Computed values

At the SevenNet-l3i5 (machine-learned potential) level, Ca4N2HBr (R-3m) shows a bulk modulus of 55 GPa.
At the GGA-PBEsol level, Ni4W (I4/m) shows a bulk modulus of 266 GPa.
According to SevenNet-l3i5 (machine-learned potential), Ni2CrMn5Mo4 (C2/m) has a bulk modulus of 198 GPa.
At the PET-OMat-S (machine-learned potential) level, VSi2C3 (Cmc21) shows a bulk modulus of 189 GPa.
According to HSEsol, MoV3C4 (P4/mmm) has a bulk modulus of 369 GPa.
According to PET-OMat-S (machine-learned potential), GaZnRhIr (F-43m) has a bulk modulus of 196 GPa.
According to MACE-MPA-0 (machine-learned potential), La2AsBi (P4/mmm) has a bulk modulus of 52 GPa.
According to GGA-PBEsol, MgCa3C4N8 (R-3m) has a bulk modulus of 79 GPa.